When W2TaTi in Pmmm, No. 47 is calculated with r²SCAN+SOC, the average volume per atom is 16.4 Å^3/atom.